ordered EuZn2Si0.5Ge1.5 in No. 38 | PBEsol+D3(BJ)+U (remark: doubtful: it includes the strain energy of another functional's geometry) | energy of mixing from EuZn2Si2 and EuZn2Ge2 in the I4/mmm structure 1.355 meV/atom